Simulation summary

With PBEsol, we obtain for antipolar o-Hf₀.₅Zr₀.₅O₂ (Pbca) with 12.5% Y cation substitution compensated by 3.12% vacancies on the O sublattice (polar-phase (111) in-plane lattice, ε∥ = +2%, this phase in its lowest-energy epitaxial orientation, single quasirandom Hf₁₄Zr₁₄Y₄O₆₂ supercell) (remark: not checked against measurements) a smallest of the three pseudocubic lattice parameters of 5.102 Å, a pseudocubic lattice parameter bpc, with apc ≤ bpc ≤ cpc of 5.157 Å and a longest pseudocubic axis of 5.263 Å.
Calculations on tetragonal (P42/nmc) Hf0.5Zr0.5O2 with Sc on 6.25% of the cation sites and P on 6.25% of the cation sites (stress-free, one quasi-random Hf14Zr14Sc2P2O64 cell) with r2SCAN (remark: not checked against measurements; the tetragonal cell is distorted, and is tetragonal only on average) yield a smallest of the three pseudocubic lattice parameters of 5.076 Å, a pseudocubic lattice parameter bpc, with apc ≤ bpc ≤ cpc of 5.101 Å and a longest pseudocubic axis of 5.197 Å.
With PBEsol, we obtain for non-polar orthorhombic (Pbcn) HfO2 with La on 6.25% of the cation sites and Nb on 6.25% of the cation sites (clamped to the polar phase's (001) plane at 0% biaxial strain, in its own lowest orientation, one quasi-random Hf28La2Nb2O64 cell) (remark: not checked against measurements) a smallest of the three pseudocubic lattice parameters of 5.056 Å, a pseudocubic lattice parameter bpc, with apc ≤ bpc ≤ cpc of 5.252 Å and a longest pseudocubic axis of 5.604 Å.
With r²SCAN+rVV10, we obtain for antipolar o-Hf₀.₅Zr₀.₅O₂ (Pbca) with 6.25% Mg cation substitution compensated by 3.12% vacancies on the O sublattice (polar-phase (111) in-plane lattice, ε∥ = -2%, this phase in its lowest-energy epitaxial orientation, single quasirandom Hf₁₅Zr₁₅Mg₂O₆₂ supercell) (remark: not checked against measurements) a smallest of the three pseudocubic lattice parameters of 4.973 Å, a pseudocubic lattice parameter bpc, with apc ≤ bpc ≤ cpc of 5.053 Å and a longest pseudocubic axis of 5.180 Å.
With r²SCAN+rVV10, we obtain for antipolar o-ZrO₂ (Pbca) containing 3.12% La and 3.12% Sc on a cation basis plus compensating V_O on 1.56% of the O sublattice (0 GPa, Zr₃₀LaScO₆₃ quasirandom supercell, single configuration) (remark: not checked against measurements) a smallest of the three pseudocubic lattice parameters of 5.039 Å, a pseudocubic lattice parameter bpc, with apc ≤ bpc ≤ cpc of 5.107 Å and a longest pseudocubic axis of 5.269 Å.
With r²SCAN+rVV10, we obtain for Sr/Nb co-substituted ZrO₂ (monoclinic, P21/c) with cation fractions of 6.25% and 12.5%, respectively (0 GPa, Zr₂₆Nb₄Sr₂O₆₄ quasirandom supercell, single configuration) (remark: not checked against measurements) a smallest of the three pseudocubic lattice parameters of 5.142 Å, a pseudocubic lattice parameter bpc, with apc ≤ bpc ≤ cpc of 5.242 Å and a longest pseudocubic axis of 5.283 Å.
With r²SCAN+rVV10, we obtain for cation-anion co-doped ZrO₂ (La on 3.12% of metal sites, Cl on 1.56% of anion sites) in the antipolar orthorhombic Pbca phase (0 GPa, Zr₃₁LaO₆₃Cl quasirandom supercell, single configuration) (remark: not checked against measurements) a smallest of the three pseudocubic lattice parameters of 5.063 Å, a pseudocubic lattice parameter bpc, with apc ≤ bpc ≤ cpc of 5.116 Å and a longest pseudocubic axis of 5.292 Å.
Calculations on polar orthorhombic (Pca21) HfO2 with Al on 6.25% of the cation sites and Ta on 6.25% of the cation sites (clamped to the polar phase's (001) plane at +2% biaxial strain, in its own lowest orientation, one quasi-random Hf28Al2Ta2O64 cell) with PBEsol (remark: not checked against measurements) yield a smallest of the three pseudocubic lattice parameters of 4.932 Å, a pseudocubic lattice parameter bpc, with apc ≤ bpc ≤ cpc of 5.080 Å and a longest pseudocubic axis of 5.334 Å.
Calculations on t-phase HfO₂ (P42/nmc) with 6.25% Ba (cation-site basis) and 3.12% compensating O vacancies (O-site basis) (polar-phase (111) in-plane lattice, ε∥ = +2%, this phase in its lowest-energy epitaxial orientation, single quasirandom Hf₃₀Ba₂O₆₂ supercell) with LDA (remark: not checked against measurements; the tetragonal cell is distorted, and is tetragonal only on average) yield a smallest of the three pseudocubic lattice parameters of 5.080 Å, a pseudocubic lattice parameter bpc, with apc ≤ bpc ≤ cpc of 5.090 Å and a longest pseudocubic axis of 5.208 Å.
With r²SCAN+rVV10, we obtain for polar orthorhombic HfO₂ (space group 29) with a cation-site Sn fraction of 6.25% (polar-phase (111) in-plane lattice, ε∥ = 0%, this phase in its lowest-energy epitaxial orientation, single quasirandom Hf₃₀Sn₂O₆₄ supercell) (remark: not checked against measurements) a smallest of the three pseudocubic lattice parameters of 5.013 Å, a pseudocubic lattice parameter bpc, with apc ≤ bpc ≤ cpc of 5.043 Å and a longest pseudocubic axis of 5.237 Å.
With LDA, we obtain for t-phase HfO₂ (P42/nmc) with 6.25% Tm (cation-site basis) and 1.56% compensating O vacancies (O-site basis) (0 GPa, Hf₃₀Tm₂O₆₃ quasirandom supercell, single configuration) (remark: not checked against measurements) a smallest of the three pseudocubic lattice parameters of 5.017 Å, a pseudocubic lattice parameter bpc, with apc ≤ bpc ≤ cpc of 5.025 Å and a longest pseudocubic axis of 5.081 Å.
Calculations on Ca/W-codoped HfO₂ in the antipolar Pbca phase, 3.12 cation% Ca and 3.12 cation% W (0 GPa, Hf₃₀CaWO₆₄ quasirandom supercell, single configuration) with r²SCAN+rVV10 (remark: not checked against measurements) yield a smallest of the three pseudocubic lattice parameters of 4.995 Å, a pseudocubic lattice parameter bpc, with apc ≤ bpc ≤ cpc of 5.053 Å and a longest pseudocubic axis of 5.220 Å.
Calculations on monoclinic Hf₀.₅Zr₀.₅O₂, space group P21/c, with Ti substituted on 12.5% of the cation sublattice (polar-phase (111) in-plane lattice, ε∥ = +2%, this phase in its lowest-energy epitaxial orientation, single quasirandom Hf₁₄Zr₁₄Ti₄O₆₄ supercell) with r²SCAN+rVV10 (remark: not checked against measurements) yield a smallest of the three pseudocubic lattice parameters of 4.917 Å, a pseudocubic lattice parameter bpc, with apc ≤ bpc ≤ cpc of 5.095 Å and a longest pseudocubic axis of 5.281 Å.
With PBEsol, we obtain for magnesium-doped tetragonal ZrO₂ (P42/nmc), 3.12% of cation sites, with O vacancies on 1.56% (compensating) plus 3.12% (uncompensated) of O sites (0 GPa, Zr₃₁MgO₆₁ quasirandom supercell, single configuration) (remark: not checked against measurements) a smallest of the three pseudocubic lattice parameters of 5.062 Å, a pseudocubic lattice parameter bpc, with apc ≤ bpc ≤ cpc of 5.062 Å and a longest pseudocubic axis of 5.155 Å.
Calculations on cation-anion co-doped Hf₀.₅Zr₀.₅O₂ (Sc on 6.25% of metal sites, H on 3.12% of anion sites) in the antipolar orthorhombic Pbca phase (0 GPa, Hf₁₅Zr₁₅Sc₂O₆₂H₂ quasirandom supercell, single configuration) with r2SCAN (remark: not checked against measurements) yield a smallest of the three pseudocubic lattice parameters of 5.023 Å, a pseudocubic lattice parameter bpc, with apc ≤ bpc ≤ cpc of 5.083 Å and a longest pseudocubic axis of 5.240 Å.
Calculations on germanium- and titanium-codoped Hf₀.₅Zr₀.₅O₂, space group Pbcn (No. 60), cation-site fractions 3.12% Ge and 3.12% Ti (0 GPa, Hf₁₅Zr₁₅GeTiO₆₄ quasirandom supercell, single configuration) with r²SCAN+rVV10 (remark: not checked against measurements) yield a smallest of the three pseudocubic lattice parameters of 4.939 Å, a pseudocubic lattice parameter bpc, with apc ≤ bpc ≤ cpc of 5.164 Å and a longest pseudocubic axis of 5.631 Å.